DFT results

Formula, Symmetry, Theory, Calculated band gap [eV]
GdHf3Ti7TaO24, No. 6, r²SCAN, 3.48
CaInPTe, No. 186, HSE06, 0.59